Compound & Symmetry & System & Theory & Surface energy [J/m²] \\
\hline
Sc$_{3}$Ir$_{2}$In$_{3}$(20-21) surface & P-62m, hexagonal & - & r²SCAN & 1.31 \\
CaGa$_{5}$(10-11) surface & P6/mmm, hexagonal & - & r2SCAN+rVV10 & 0.59 \\
Be2Sn2AsP3 & C2 & (201) surface & r2SCAN+rVV10 & 1.16 \\
Rh2O3 & Pbcn & (100) surface & r²SCAN & 1.57 \\
Cs$_{2}$KSbBr$_{6}$(100) surface & Fm-3m, cubic & - & r2SCAN+rVV10 & 0.17 \\
AcTiGe3 & P63/mmc & (10-12) surface & r²SCAN & 1.24 \\
LaZn$_{3}$As$_{3}$(100) surface & Pnma, orthorhombic & - & r²SCAN & 0.48 \\
Sc$_{3}$MoN$_{4}$(100) surface & I-43m, cubic & - & r²SCAN & 1.39 \\
Sc5CuIn3 & P63/mcm & (11-21) surface & r2SCAN+rVV10 & 1.52 \\
BiInS$_{3}$(101) surface & P2$_{1}$/m, monoclinic & - & r2SCAN+rVV10 & 0.39 \\
ordered ZnGe$_{0.5}$Si$_{0.5}$P$_{2}$(102) surface & I-4, tetragonal & - & r²SCAN & 0.98 \\
TiV$_{3}$C(101) surface & Pnma, orthorhombic & - & r²SCAN & 2.39 \\
Ca$_{2}$CrNbO$_{6}$(10-1) surface & P2$_{1}$/c, monoclinic & - & PBEsol & 1.42 \\
neptunium diarsenide(001) surface & P4/nmm, tetragonal & - & r2SCAN+rVV10 & 0.97 \\
ScCu$_{2}$(211) surface & I4/mmm, tetragonal & - & r²SCAN & 1.74 \\
2H delafossite AuAlO$_{2}$(10-10) surface & - & - & r2SCAN+U+rVV10 & 1.32 \\
ZrMoMn(010) surface & Cmcm, orthorhombic & - & r²SCAN & 2.28 \\
CuScSnS3 & Cmc21 & (010) surface & r²SCAN & 0.20 \\
TiVO$_{4}$(101) surface & C222$_{1}$, orthorhombic & - & r2SCAN+U+rVV10 & 0.88 \\
LiIrGa(11-22) surface & P6$_{3}$/mmc, hexagonal & - & r²SCAN & 1.31 \\
LaGd$_{2}$Ni$_{9}$(01-12) surface & R-3m, rhombohedral & - & r²SCAN & 1.70 \\
GeSi$_{2}$O$_{6}$(001) surface & C2, monoclinic & - & r²SCAN & 0.59 \\
Y$_{2}$Cu$_{3}$Ga$_{5}$(120) surface & Ibam, orthorhombic & - & r²SCAN & 1.27 \\
Hf2Se3 & Cc & (010) surface & r2SCAN+rVV10 & 0.87 \\